DFT results

compound & space group & case & functional & remark & result \\
\hline
C14H10N4O4 & P-1, No. 2 & at 2 GPa & MS0 & - & calculated smallest direct gap 3.180 eV \\
Cu1 Ga1 Hg2 Se4 & Ama2, No. 40 & - & r2SCAN & - & density 6.950 g/cm³; mean distance to the nearest neighbour 2.484 Å; lattice constant a 8.332 Å; lattice constant b 8.421 Å; lattice constant c 11.58 Å \\
M'-yttrium tantalate & P2/c, No. 13 & - & r2SCAN & - & electron effective mass 1.71 m_e \\
Mg2 Pb5 S5 Se2 & Cm, No. 8 & - & LDA & - & formation energy -0.93 eV/atom \\
Hf3NbO8 & P-4m2 & -0.75% biaxial strain in the (001) plane & r2SCAN & - & lattice constant a 3.531 Å; lattice constant c 10.31 Å; density 9.765 g/cm³; mean distance to the nearest neighbour 2.038 Å; shortest distance from Hf to its first shell of neighbours 2.042 Å; longest distance from Hf to its first shell of neighbours 2.043 Å \\
CrCdO6I & P-31m & - & HSE06 & doubtful & magnetic moment 0.11 μB/atom \\
Hg2 S2 Sn1 Te1 & I4/mmm, No. 139 & - & LDA & - & density of states within about 0.2 eV of the Fermi level 0.293 states/eV per atom \\
C2 F6 Te1 & P21/m, No. 11 & - & rev-vdW-DF2 & - & formation energy -1.28 eV/atom \\